We ran optB86b-vdW on InGaSb2O8 in P-1 and found that its calculated minimum direct band gap is 1.080 eV.
We ran B3LYP+SOC on tetragonal CdAg2SiSe4 in I-42m, no. 121 (+0.5% [001] uniaxial strain) and found that its calculated minimum direct band gap is 1.481 eV, its elastic strain energy is 0.074 meV atom⁻¹ and its axial stress under uniaxial loading (tensile positive) is 0.169 GPa.
We ran GW (G0W0@r2SCAN) on rhombohedral Ga2CaAs2O7 in R32, no. 155 and found that its calculated minimum direct band gap is 6.450 eV.
We ran HSE06 on MgLu2O4 in Cmce (on the lattice of MgLa2O4) and found that its calculated minimum direct band gap is 4.353 eV.
When trigonal ordered ZnSe0.5Te0.5 in P3m1, no. 156 is calculated with HSE06, the calculated minimum direct band gap is 1.501 eV. Measurements on ZnSe0.5Te0.5 (alloy, F-43m) find a band gap of 2.3 eV.
When rhombohedral ZnCd4STe4 in R3m, no. 160 is calculated with r2SCAN0, the calculated minimum direct band gap is 2.076 eV.
When orthorhombic Hf2PbBaO6 in Imm2, no. 44 is calculated with BEEF-vdW, the calculated minimum direct band gap is 3.721 eV.
We ran DD-RSH-CAM on triclinic ordered AgTe0.25S1.75 in P1, no. 1 ((001) biaxial strain, ε = +3.6%) and found that its calculated minimum direct band gap is 2.741 eV.
We ran CAM-B3LYP on GeSnO4 in Pmmm and found that its calculated minimum direct band gap is 5.851 eV.
When tetragonal CaRb2Cl2I2 in I4/mmm, no. 139 (at 1.5 GPa) is calculated with HSE06, the calculated minimum direct band gap is 5.420 eV.
We ran HSE06 on orthorhombic SnInF5 in Immm, no. 71 (+1.5% biaxial strain parallel to (001), zero out-of-plane strain) and found that its calculated minimum direct band gap is 4.038 eV.
When trigonal Al5GaN6 in P31m, no. 157 is calculated with HSE06, the calculated minimum direct band gap is 5.191 eV and the hole effective mass mh* harmonically averaged over directions is 0.679 mₑ.
We ran r²SCAN on orthorhombic PdKRbBr4 in Pmmm, no. 47 (at 3 GPa) and found that its calculated minimum direct band gap is 1.285 eV.
We ran GW (G0W0@r2SCAN) on cubic ordered In0.875Al0.125Sb in F-43m, no. 216 and found that its calculated minimum direct band gap is 0.555 eV.
When cubic BiNaRbKF6 in F-43m, no. 216 is calculated with TM, the calculated minimum direct band gap is 4.965 eV.
We ran r²SCAN on orthorhombic Be4MgS2Se3 in Imm2, no. 44 (same cell size and shape as CdBe4S2Se3) and found that its calculated minimum direct band gap is 3.105 eV.
When tetragonal BSi2P in I-42d, no. 122 (-1.2% [100] uniaxial strain) is calculated with GLLB-SC, the calculated minimum direct band gap is 0.746 eV.
When rhombohedral TlK2AsCl6 in R3, no. 146 (+1.6% biaxial strain parallel to (11-20), zero out-of-plane strain) is calculated with LDA (remark: doubtful: the cells may differ in a second way, such as a distortion that only some of them made, so their differences needn't come from the stated change), the calculated minimum direct band gap is 2.429 eV.
When orthorhombic sulfuryl dichloride (SO2Cl2) in Fdd2, no. 43 is calculated with HSE06+D3 (remark: doubtful: it relaxed to a cell whose proportions differ from the given one's by over 8%), the calculated minimum direct band gap is 5.939 eV.
When corundum-type gallium sesquioxide is calculated with PBEsol, the calculated minimum direct band gap is 2.952 eV. Experiment gives Ga2O3 (R-3c) a smallest direct gap of 5.32 eV (corundum).
We ran DD-RSH-CAM on tetragonal AlYO2S in P4mm, no. 99 and found that its calculated minimum direct band gap is 5.450 eV.
We ran LDA on In3Al3Sb2As4 in P3m1 (at 3 GPa) and found that its calculated minimum direct band gap is 0.226 eV.
We ran HISS+SOC on trigonal TiSrP2O8 in P-3, no. 147 and found that its calculated minimum direct band gap is 5.331 eV, its Hill-averaged shear modulus GH is 29.86 GPa, its polycrystalline Young's modulus (Hill) is 74.01 GPa, its elastic stiffness coefficient c11 is 90.27 GPa, its elastic stiffness coefficient c12 is 4.65 GPa and its elastic stiffness coefficient c13 is 40.46 GPa.
We ran HSE12s on cubic AlAuScLi in F-43m, no. 216 and found that its calculated minimum direct band gap is 1.387 eV, its hole effective mass mh* harmonically averaged over directions is 0.327 mₑ, its Hill-averaged shear modulus GH is 66.07 GPa, its polycrystalline Young's modulus (Hill) is 161.8 GPa, its elastic stiffness coefficient c11 is 150.6 GPa and its elastic stiffness coefficient c12 is 71.29 GPa.